{"compound": "hydroxylated α-cristobalite SiO2(101) (single silanols, 4.9 OH/nm²)", "system": "band of the torsion of OH bonded to Mo (mixed with the motion of the slab's own bonds; one mode per cell) at the reacting site after the step O-MoCl4* + H2O → O-MoCl3(OH)* + HCl (earlier: MoCl5 binds at O-H and loses Cl as HCl), 1.6 nm² cell", "method": "DFT-PBEsol", "remark": "not checked against measurements; the product may have lower forms; less sure, as it couples to atoms that were held", "integrated IR absorption intensity per cell, polarised along the surface normal [km/mol]": 54}